[rev-vdW-DF2] reaction NiCp(NO)* → Ni(NO)* + (Cp)* on Ni/Si-terminated NiSi(111) precovered with 5.2 CH3 per nm², 1.16 nm² surface supercell (remark: the layer rearranges into a higher form than its reference, and a lower one may exist; a lower path may have been missed): Ni-C distance in the transition state (breaking bond) = 2.45 Å, magnitude of the transition state's imaginary frequency (rigid slab) = 66 cm-1, net Bader charge on the adsorbate in the transition state = -0.67 e, zero-point correction to the forward barrier = -0.06 eV